DFT results

The etch step (*O)3Si(OH) + HF(g) → (*O)3SiF + H2O(g) (HF replacing OH, with a neighbouring group of the surface as the proton's relay) on amorphous SiO2 slab with an areal density of 4.1 OH per nm² (1.45 nm² cell, Si site starting with 1.60, 1.63, 1.64 and 1.64 Å bonds to O) was studied in r²SCAN+rVV10 (remark: one patch of a glass that a learned potential made; one site of one small amorphous model; the surface is metastable, as it has a lower form), where its length of the new Si-F bond in the product equals 1.58 Å and its length of the new O-H bond in the product equals 0.96 Å.
one N atom replacing one O atom in amorphous In-Ga oxide (In:Ga atomic ratio 1:5) (O site originally coordinated by three Ga at 1.85, 1.90 and 1.91 Å, Fermi level at the CBM, relative to ½N2 and ½O2) was studied in HISS (remark: a learned potential made the glass; not checked against measurements, and a related check on crystals missed; one site in one model), where its formation energy (charge +1) equals 6.41 eV and its formation energy (charge -1) equals 2.19 eV.
the gas-phase dissociative electron attachment e⁻ + TaEtCl3 → TaCl3⁻ + C2H5 was studied in PBE0-D3(BJ)//ωB97X-D3(BJ) (remark: not checked against measurements; a ground state's spin is unsure), where its thermochemical threshold energy at 0 K equals 1.31 eV.
Sr-substituted anatase TiO2 with 2 Sr on the Ti sublattice and 2 vacancies on the O sublattice per 8 f.u. (space group P-1, lowest-energy configuration sampled, fully relaxed at zero pressure, a ≤ b in the parent anatase frame) was studied in PBEsol (remark: the same calculation in PBEsol on the r2SCAN+rVV10 structure missed its lab check; the anatase cell is probably only metastable; the anatase cell is partly reconstructed), where its optical permittivity along a equals 4.43, its optical permittivity along b equals 4.13 and its optical permittivity along c equals 4.60.
the reaction (Cp)* → cyclo[CCHCHCHCH]* + H* on Mo(110) was studied in RPBE//rev-vdW-DF2, where its activation barrier from the adsorbed reactant equals 0.78 eV.
Within rev-vdW-DF2, SiCl4 adsorbate on the silicon-terminated (112) face of tetragonal-phase MoSi2 is found to have a longest Cl-Si bond length within the adsorbate of 2.04 Å.
AlMe2(OiPr) adsorbed on Si(100)-(2×1), with one OH and one H on each dimer, and every OH on the same side of the row (coverage 0.85 × 10¹⁴ cm⁻², molecular state) was studied in rev-vdW-DF2//r²SCAN+rVV10 (remark: not checked against measurements; counts from the monomer, though the vapour can be largely dimers), where its adsorption energy (negative if bound) equals -1.56 eV.
A Ga atom (bonded to 6 O; 3.73 Å from the defect) at an O vacancy holding one H (charge +1; as H on metal; the missing O was bonded to 1 In, 1 Ga and 1 Zn; nearest metals Ga at 1.7 Å, Zn at 2.1 Å, In at 2.3 Å, Zn at 2.8 Å and Zn at 3.0 Å) in amorphous InGaZnO4 (a-InGaZnO4) was studied in r2SCAN (remark: such values missed their lab check; a learned potential made the glass), where its quadrupole coupling C_Q of ⁷¹Ga equals 9.3 MHz and its field-gradient asymmetry η equals 0.07.
Within HSE06, monolayer penta-PdS2 (free-standing) containing Rh_Pd (remark: a hybrid suits the metal reservoir poorly; a lower bound, as the guest's own compounds aren't counted; not checked against measurements) is found to have a formation energy when neutral (S-rich, with Rh from fcc Rh) of -0.93 eV and a formation energy when neutral (Pd-rich, with Rh from fcc Rh) of 0.35 eV.
the gas-phase dissociative electron attachment e⁻ + SnEtCl3 → SnEtCl2 + Cl⁻ was studied in ωB97M-V//ωB97X-D3(BJ) (remark: not checked against measurements), where its thermochemical threshold energy at 0 K equals 0.17 eV.
Within LAK + Boltzmann transport with a constant mean free path, hexagonal Re2Hf (P63/mmc) (r2SCAN-optimized geometry) (remark: the same calculation in r2SCAN missed its lab check) is found to have an ordinary weak-field Hall coefficient at 295 K (negative if electron-like) (field along a) of -1.01 ×10⁻¹⁰ m³/C, an ordinary weak-field Hall coefficient at 295 K (negative if electron-like) (field along c) of 3.82 ×10⁻¹⁰ m³/C and an ordinary weak-field Hall coefficient at 295 K (negative if electron-like) (averaged over directions) of 0.597 ×10⁻¹⁰ m³/C.
Within HSE06, a C vacancy near the interface of SiO2 on 4H-SiC(1-100) (in 4H-SiC, 5.6 Å from interface 1, site coordinated by 4 Si) (remark: one site in one model) is found to have a net spin moment (charge state -4) of 0.00 μB and a shortest distance across the vacancy, Si-Si (charge state -4) of 2.40 Å.
Within rev-vdW-DF2, Nb on B's site in free-standing monolayer h-BN (remark: the electrons may not be bound; the conduction band edge is a weakly bound state; such values missed their lab check) is found to have a transition level below conduction band (0/-1) of 0.41 eV.
Within DD-r²SCAN, the oxygen-oxygen pair (O_i–O_i) in bixbyite indium oxide (Ia-3) (most stable configuration of each charge state) (remark: not checked against measurements) is found to have a lowest principal value of the elastic dipole (positive if it expands the crystal) (charge -2, Fermi level at the valence band top) of 17.4 eV, a middle principal value of the elastic dipole (positive if it expands the crystal) (charge -2, Fermi level at the valence band top) of 20.9 eV and a highest principal value of the elastic dipole (positive if it expands the crystal) (charge -2, Fermi level at the valence band top) of 22.2 eV.
gaseous Ir(MeCp)(CO)2 (name: dicarbonyl(methylcyclopentadienyl)iridium) was studied in binary-encounter-Bethe (BEB) theory on Hartree-Fock orbitals with an ωB97M-V threshold (remark: not checked against measurements; Hartree-Fock's electronic state may differ from DFT's), where its electron-impact ionization rate coefficient (Maxwellian electrons, kT = 2 eV) equals 8.7e-16 m³/s, its electron-impact ionization rate coefficient (Maxwellian electrons, kT = 3 eV) equals 5.4e-15 m³/s, its electron-impact ionization rate coefficient (Maxwellian electrons, kT = 5 eV) equals 3.1e-14 m³/s and its electron-impact ionization rate coefficient (Maxwellian electrons, kT = 10 eV) equals 1.5e-13 m³/s.
a bilayer of WSSe (Se-W-S from the bottom) on MoSSe (Se-Mo-S from the bottom) in AbA BaB stacking (site letters run upward, cations lowercase and anions uppercase, layers constrained to equal in-plane lattice constants) was studied in rev-vdW-DF2 (remark: not checked against measurements), where its electrostatic potential step (vacuum above minus below) equals -1334.4 mV, its interlayer shear mode of rigid layers equals 18.5 cm-1 and its interlayer breathing mode of rigid layers equals 32.0 cm-1.